Within one-shot HSE06 on r²SCAN+rVV10 orbitals and geometries, a vacuum-separated HfO2 (-111) slab containing 6 cation layers and constructed from the monoclinic structure (space group P21/c) (La-doped on Hf sites in a 2×1 cell, 2 La and 1 O vacancy per 87 Å² cell, bare, dopants in the outermost cation layer) (remark: the same calculation in r2SCAN+rVV10 missed its lab check) is found to have a ΔE_seg referenced to the film's central layers (negative if exothermic) of -1.913 eV per La.
Within r²SCAN on HSE06 geometries, Sc on Al's site next to Si on Al's site in wurtzite AlN [P63mc] (charge 0, spin 1/2, about C1 symmetry, nucleus: Al with 4 N at 1.87 to 1.90 Å, 5.29 Å from the atom with the most spin) is found to have an e²qQ/h of ²⁷Al of 2.48 MHz and a local spin population from Voronoi analysis of 0.007 electrons.